According to GGA-PBEsol, the band of the symmetric Si-B stretch of BH2 bonded to two Si (mixed with the motion of the slab's own bonds; one mode per cell) at the reacting site after the step B2H6(g) → BH3* + BH3(g) (at the two atoms of one dimer (bare Si and bare Si)) on otherwise H-terminated Si(001)-2×1 (in-plane cell area of 2.4 nm²) (remark: the product may have lower forms) has a harm. freq. of 586 1/cm.

According to GGA-PBEsol, the band of the O-H stretch of OH bonded to Si (2 modes per cell) at the reacting site before the step O-H* + Hf(MeCp)2Me(OMe) → O-Hf(MeCp)2(OMe)* + CH4 on (101) surface of α-cristobalite SiO$_{2}$ with 4.9 Q³ silanols/nm² (in-plane cell area of 1.6 nm²) (remark: such values missed their lab check in r2SCAN+rVV10) has an intensity-weighted band centre (harmonic) of 3588 1/cm.